First-principles data

ωB97M(2) with measured sublimation enthalpies predicts that the reaction Co(iPr-dad)2(g) → Co(s) + 10/3 CH3CHCH2(g) + 4 HCN(g) + 2 CH4(g) (iPr-dad: 1,4-diisopropyl-1,4-diazabutadiene) (remark: the same calculation in ωB97M-V missed its lab check) has a reaction enthalpy at 298 K of 4.86 eV.
r²SCAN+rVV10//rev-vdW-DF2 predicts that the Al(CH3)2* + ScCl3* → Al(CH3)2Cl* + ScCl2* step on the (111) surface of Al3Sc with mixed Al/Sc termination (remark: the same calculation in rev-vdW-DF2 missed its lab check; the saddle is only one stage's, and another may be higher; DFT didn't follow the whole path) has an activation barrier from the separately adsorbed reactants of 1.11 eV.